Calculated properties

According to PBE+D3(BJ), a two-dimensional structure of Bi2Te3 [R-3m] (2-layer) has an energy of cleavage of 0.46 J/m².
According to AM05, the ordered Sr0.5Ca0.5 (110) surface [P4/mmm] (17.3 Å slab) has a surface energy γ of 0.43 J/m².
According to MACE-MPA-0 (machine-learned potential), neutral H at an interstitial site in zinc-blende GaN (N-rich case, periodic cell with 32 atoms) has an E_form of 1.34 eV.
At the DFT (PBEsol) level, a neutral Al vacancy in Ga5Al2Sb7 [Imm2] (28-atom cell) (remark: doubtful) shows a total spin moment ms of the cell of 0.170 Bohr magnetons and a highest spin moment of any atom of 0.025 Bohr magnetons.
At the DFT (PBE) level, Zn2Ge2AsP3 [C2] shows a hole eff. mass (directional harmonic avg.) of 0.146 m0, a GH of 45.78 GPa, a Hill-averaged Young's modulus of 112.8 GPa, a highest Γ-point phonon frequency of the simulation cell of 361.9 cm⁻¹, a ΔE_mix vs. I-42d ZnGeP2 and I-42d ZnGeAs2 of 4.090 meV per atom and a Poisson's ratio νH in the Hill approximation of 0.233.
At the DFT (PBEsol) level, a neutral In vacancy in InNbO4 [P2/c] (24-atom cell) shows a total spin moment ms of the cell of 3 Bohr magnetons and a highest spin moment of any atom of 0.794 Bohr magnetons.
At the PBEsol0 level, an Au-for-Pd substitution in Pd3Mg2O8 [P6_3mc] (1 of 6 replaced) (remark: doubtful) shows a total spin moment ms of the cell of 0.500 Bohr magnetons and a highest spin moment of any atom of 0.213 Bohr magnetons.
At the DFT (PBEsol) level, the (010) surface of YAlGe [Cmcm] (10.3 Å film) shows an average nearest-neighbour interatomic distance of 2.807 Å, a distance between the top and bottom atomic planes of the slab of 8.614 Å and a shortest interatomic contact of 2.753 Å.
At the DFT (PBEsol) level, TiHfN [Cmmm] shows a cell length a of 6.948 Å, a lattice constant b of 7.490 Å, a unit-cell parameter c of 3.122 Å, a mass per unit volume of 9.827 g/cm³, an average nearest-neighbour interatomic distance of 2.119 Å and a shortest interatomic contact of 2.084 Å.
According to DFT-LDA, the (101) surface of Ta2Si [I4/mcm] (9.8 Å film) has a DOS near EF (about ±0.2 eV) of 0.844 states/eV per atom.
At the DFT (PBE) level, the B2 ZnTi (110) surface (10.9 Å slab) shows a work function Φ of 3.75 eV.
At the DFT (PBE) level, Ge2SiN4 [Cc] shows a bulk modulus B of 205 GPa.